r²SCAN+rVV10 run on C26H24Cd2N6O14 (P-1) finished: stiffness coefficient c44 = 7.3 GPa, stiffness coefficient c55 = 6.0 GPa, stiffness coefficient c66 = 11.1 GPa, stiffness coefficient c14 = 2.7 GPa, stiffness coefficient c15 = 5.9 GPa, stiffness coefficient c16 = 5.6 GPa
DFT-r2SCAN run on MnPt6Sn (P4/mmm) finished: 5p-projected electron count per Sn site in the occupied bands = 2.5, barycentre of the filled part of the Sn 5p band referenced to the Fermi energy = -5.21 eV
DFT-r2SCAN run on Zn3CoSc4 (P4/mmm, tetragonal) (remark: metallic, and in good metals electrons carry most of the heat) finished: B/G = 1.61, longitudinal wave velocity = 5.55 km/s, transverse sound velocity = 3.23 km/s, Debye sound velocity vD = 3.59 km/s, Debye temp. = 409 K, minimum lattice thermal conductivity κ_min = 0.98 W/(m·K)
r²SCAN+rVV10 run on Ag4SnSe4 (Cmcm) finished: average QTAIM atomic volume of Ag = 21.7 Å3, average QTAIM atomic volume of Sn = 22.1 Å3, average QTAIM atomic volume of Se = 29.4 Å3
r²SCAN+rVV10 shifted to the HSE06 gap run on ThLi2Rb2S4 (C2/m, monoclinic) finished: n (λ = 589 nm, E at 7° to c) = 2.11, refractive index (589 nm, nearly ⊥ bc plane) = 2.18, refractive index at 589 nm for light polarized along b = 2.20
r²SCAN+rVV10 run on Y2PCl2 (P-3m1, trigonal) finished: modulus of the chlorine nuclear quadrupole coupling e²Qq/h = 2.50 MHz, highest ν_NQR(Cl) = 1.25 MHz
r²SCAN+rVV10 shifted to the HSE06 gap run on KBBr4 (Pmn21) finished: refractive index along the a axis at 589 nm = 1.76, refractive index at 589 nm for light polarized along b = 1.77, refractive index along the c axis at 589 nm = 1.78
r²SCAN+rVV10 shifted to the HSE06 gap run on Zn2TlKCl8 (C2/m, monoclinic) finished: static refractive index n(0) = 1.84, ε_inf = 3.37, refractive index n (λ = 589 nm) = 1.91, long-wavelength refractive-index anisotropy = 0.042, Δn at 589 nm = 0.046, V-number = 12